First-principles data

With GGA-PBE, we obtain for the WAlCN(11-20) surface (P3m1, no. 156) (9.4-Å-thick slab) a surface energy of 1.67 J/m².

With r²SCAN+D4, we obtain for the WZ AlAs(10-10) surface (17.4-Å-thick slab) (remark: doubtful: it includes the strain energy of another functional's geometry) a surface energy of 0.87 J/m².

With GGA-PBE, we obtain for the (010) surface of Cd2SnO4 (Pbam) (5.0 Å film) (remark: doubtful: it includes the strain energy of another functional's geometry) a surface energy of 1.06 J/m².

Calculations on the AlGaNP(11-20) surface (P3m1, no. 156) (5.3-Å-thick slab) with GGA-PBE yield a surface energy of 0.62 J/m².

Calculations on the (010) surface of Ta2WMo2 (Fmmm) (4.6 Å film) with GGA-PBE (remark: doubtful: it includes the strain energy of another functional's geometry) yield a surface energy of 2.79 J/m².

Calculations on the Ga3Lu(111) surface (Pm-3m, no. 221) (9.8-Å-thick slab) with MACE-MPA-0 (machine-learned potential) yield a surface energy of 0.89 J/m².

With LDA, we obtain for the (111) surface of vacancy-ordered double perovskite Cs2SnCl6 (Fm-3m) (6.0 Å film) (remark: doubtful: it includes the strain energy of another functional's geometry) a surface energy of 0.14 J/m².

With SevenNet-0 (machine-learned potential), we obtain for the (010) surface of VMoH (Cm) (4.7 Å film) a surface energy of 2.53 J/m².

Calculations on the ordered Cd0.5Hg0.5S0.5Se0.5(11-20) surface (P3m1, no. 156) (6.4-Å-thick slab) with LDA (remark: doubtful: it includes the strain energy of another functional's geometry) yield a surface energy of 0.42 J/m².

Calculations on the RuZrN2(11-20) surface (R-3m, no. 166) (4.9-Å-thick slab) with MACE-MPA-0 (machine-learned potential) yield a surface energy of 1.61 J/m².

With TPSS, we obtain for the ordered GeS0.5Te0.5(010) surface (Cm, no. 8) (10.0-Å-thick slab) (remark: doubtful: it includes the strain energy of another functional's geometry) a surface energy of 0.25 J/m².

With GGA-PBEsol, we obtain for the Te(0001) surface (P3121, no. 152) (11.9-Å-thick slab) (remark: doubtful) a surface energy of 0.33 J/m².

With GGA-PBEsol, we obtain for the CuAl(11-20) surface (R-3m, no. 166) (9.6-Å-thick slab) a surface energy of 1.31 J/m².

With GGA-PBE, we obtain for the NaCl-type LuSe(110) surface (4.0-Å-thick slab) a surface energy of 0.83 J/m².

With GGA-PBE, we obtain for the (100) facet of low cristobalite (SiO2) (12.7-Å-thick slab) a surface energy of 1.89 J/m². Experimentally, SiO2 (amorphous) has a mean surface energy of 0.26 J/m² (296 K, total surface energy, anhydrous, heat of solution).

With GGA-PBE, we obtain for the fluorite-type Al2Pt(111) surface (10.2-Å-thick slab) (remark: doubtful: it includes the strain energy of another functional's geometry) a surface energy of 1.20 J/m².